Computed values

formula	space group	system	theory	remark	result
Ru_W + H adatom pair in a suspended 2H-WSe2 monolayer	-	-	HSE06 hybrid DFT	the same atoms are lower as another defect; not checked against measurements	E_bind (neutral defects, energy released on pairing) 1.38 eV
cross-layer V_Se–Cl_Se complex in freestanding single-layer 2H-MoSe2	-	-	HSE06 hybrid DFT	not checked against measurements	E_bind (neutral defects, energy released on pairing) 0.75 eV
NiSi2	Fm-3m, cubic	Ni-Si divacancy	r2SCAN meta-GGA	not checked against measurements; which defect holds an off-stoichiometry is unsure	E_bind (Si vacancy and Ni vacancy, energy released on pairing) 0.08 eV